Calculated properties

formula  symmetry  system  functional  remark  result
tetragonal Nb₄Pd₃P₈ (niobium palladium phosphide)  P4̄m2, tetragonal  under an applied pressure of 9 GPa  DFT (PBE)  -  mean density of states in a window of roughly ±0.4 eV centred on E_F 0.403 states/eV per atom
tetragonal BaSrHf₂O₆ (barium strontium hafnium oxide)  P4/mmm, tetragonal  -2% equibiaxial strain in (100)  PET-OMat-S (machine-learned potential)  -  energy relative to the unstrained structure 13.89 meV atom⁻¹; average in-plane normal stress (+ tensile, − compressive) -8.042 GPa
orthorhombic SnSi₃C₂Ge₂  Cmm2, orthorhombic  -  rev-vdW-DF2  -  mean density of states in a window of roughly ±0.2 eV centred on E_F 0.206 states/eV per atom
tetragonal platinous sulfide  P4₂/mmc, tetragonal  +1.5% equibiaxial strain in (100)  DFT (PBEsol)  -  lowest optical-branch frequency at the BZ center (negative for an imaginary mode) 104.7 1/cm
HfSi2N4  Pm  at 10 GPa  GFN1-xTB (tight binding)  doubtful  hole conductivity effective mass (directional harmonic mean) 2.710 m0
trigonal dipotassium hexafluorotitanate  P3̄m1, trigonal  +3% shear, axes [112̄0] and [11̄00]  DFT (PBEsol)  doubtful  m_e* 9.24 m0
trigonal Ag-Cu-Al compound Ag₈Cu₇Al  P3m1, trigonal  -  EAM (force field)  without LO-TO splitting  top zone-centre optical mode 267 1/cm
monoclinic FeCoGeSi  P2₁, monoclinic  +1.5% biaxial strain in (001), no Poisson relaxation  DFT (PBE)  -  largest on-site spin moment 0.821 Bohr magnetons; energy relative to the unstrained structure 6.556 meV atom⁻¹; average in-plane normal stress (+ tensile, − compressive) 5.715 GPa
LuYGa2O6  Imm2  -  B3LYP+D3(BJ)-ATM  -  computed E_g 5.90 eV
Mg3ZnS2Se2  I4/mmm  +0.75% uniaxial strain along [100]  DFT (PBE)  -  energy relative to the unstrained structure 0.317 meV atom⁻¹; uniaxial tensile stress (negative in compression) 0.758 GPa
trigonal Al₄TeSe₂S  P3m1, trigonal  -  HSE06@PBE  -  computed direct band gap 2.052 eV
InGa2AlO6  R3  +1% uniaxial strain along [0001]  HSE06@PBE  -  computed E_g 3.99 eV
rhombohedral CrMoCSi  R3m, rhombohedral  -  SevenNet-l3i5 (machine-learned potential)  -  bulk modulus B_0 195 GPa
orthorhombic Ag-In-Bi compound Ag₃In₃Bi₂  Pmm2, orthorhombic  under an applied pressure of 4 GPa  DFT (PBE)  -  mean density of states in a window of roughly ±0.2 eV centred on E_F 0.390 states/eV per atom
cubic strontium tin oxide  -  +1% strain applied along the [001] axis  DFT (PBE)  -  energy relative to the unstrained structure 0.913 meV atom⁻¹; uniaxial tensile stress (negative in compression) 2.307 GPa
trigonal Hg₃SSeTe  P3m1, trigonal  -  DFT (PBE)  -  density 7.388 g/cm³; average nearest-neighbor distance 2.683 Å; a-axis lattice constant 4.462 Å; average distance from the Hg site to its 4 nearest neighbors 2.738 Å
trigonal MgLi₂SiO₄  P3̄m1, trigonal  -  SevenNet-0 (machine-learned potential)  without LO-TO splitting  top zone-centre optical mode 884 1/cm
YSc2GaN4  C2/m  -3.6% uniaxial strain along [001]  DFT (PBEsol)  -  cell volume per atom 11.6 Å³/atom
Al3SbAs2  I-4m2  -  HSE06@PBE  -  computed direct band gap 1.871 eV
tetragonal K₂Na₂OI₂  I4/mmm, tetragonal  -  SevenNet-l3i5 (machine-learned potential)  -  formation energy -1.33 eV atom⁻¹
orthorhombic W₂MoSi₆ (tungsten molybdenum silicide)  C222, orthorhombic  -  DFT-LDA  -  cell volume per atom 13.1 Å³/atom
rhombohedral HfSiC₂  R3m, rhombohedral  -  DFT (PBE)  -  hole conductivity effective mass (directional harmonic mean) 1.306 m0; C11 284.0 GPa; C12 90.04 GPa; C13 94.14 GPa; C33 361.1 GPa
orthorhombic Co-Au-Ag compound CoAuAg₂  Pmm2, orthorhombic  ferromagnetically ordered  DFT (PBE)  -  mean density of states in a window of roughly ±0.4 eV centred on E_F 0.876 states/eV per atom; degree of spin polarisation around E_F -65.02 %; largest on-site spin moment 1.714 Bohr magnetons
monoclinic ordered Ge₀.₅Si₂.₅N₄  Pm, monoclinic  +1.5% equibiaxial strain in (010)  DFT (PBEsol)  -  longest Ge bond length in the first coordination shell 1.853 Å; ε_⊥ (normal to the (010) plane) -0.600 %